Task: estimate the VASP (PBEsol with hybrid band edges) result for a cubic GaN crystal with 10^16 magnesium atoms per cubic centimeter, grown at 850 °C and anion share 0.9 in a hydrogen ambient of 10^−2 bar and subsequently heat-treated at 800 °C (remark: hydrogen from H2 or its compound with the anion, whichever gives it the lower chemical potential).
Answer: acceptor binding energy 0.127 eV

Q: What does our DFT code (r2SCAN) give for Cu<sub>2</sub>O (dopant: Na, doping density: 10^16/cm³, growth: 600 °C at anion share 0.2)?
A: The acceptor binding energy is 0.145 eV and the log10 of the compensating charge density in cm⁻³ is 13.69.